First-principles data

amorphous 3:2:1 indium-gallium-zinc oxide, Ga atom (with a share of the trapped electrons; neighbours O at 1.85, 1.94, 2.00 and 2.08 Å; nearest metal In at 2.89 Å; 1.77 Å from the defect) at an O vacancy (charge 0; the missing O was bonded to 2 In, 1 Ga and 1 Zn; nearest metals In at 1.7 Å, Ga at 1.8 Å, Zn at 2.2 Å, In at 2.4 Å and In at 3.4 Å) by r2SCAN (remark: a learned potential made the glass) → gain of s electrons in the atom's sphere (relative to the same atom without the defect) 0.06